CuPt-ordered Ga2SbAs in R3m
functional: PW91
remark: doubtful
density of states within about 0.2 eV of the Fermi level: 0.024 states/eV per atom